DFT results

According to BEEF-vdW on rescaled rev-vdW-DF2 geometries, one Cu atom filling a single Al vacancy in the top atomic layer of the Al-terminated (100) facet of NiAl (remark: the same calculation in rev-vdW-DF2 missed its lab check on pure metals) has a segregation energy (from the like site 5.7 Å deep, negative if this site is favored) of -0.95 eV.